formula, system, functional, result
"first transition state in the aqueous cleavage of the Zn-O bond of Zn(OH)(H2O)2-OSn(OH)3 (a cluster model of an oxide of In, Ga, Zn or Sn, such as IGZO or ITO) by F⁻", "3 further explicit waters, etchant at 1 mol/L, a path on which the metal first binds the new group; at this point: Zn-F forms", ωB97M-V/SMD//B3LYP-D4, Wiberg bond index of the Zn–O bond to the leaving group 0.15; partial charge on the central Zn from IAO population analysis 1.55 e; net atomic charge of the leaving O from IAO population analysis -0.99 e; Wiberg bond index (WBI) for the incipient Zn–F bond 0.03
"intermediate in the aqueous cleavage of the Zn-O bond of Zn(OH)(H2O)2-OSn(OH)3 (a cluster model of an oxide of In, Ga, Zn or Sn, such as IGZO or ITO) by HF", "3 further explicit waters, etchant at 1 mol/L, a path on which the metal first binds the new group; at this point: with the bond whole and a new group other than water on the metal", ωB97M-V/SMD//B3LYP-D4, Wiberg bond index of the Zn–O bond to the leaving group 0.15; partial charge on the central Zn from IAO population analysis 1.59 e; net atomic charge of the leaving O from IAO population analysis -0.96 e; Wiberg bond order (WBO) of the new zinc–fluorine bond 0.21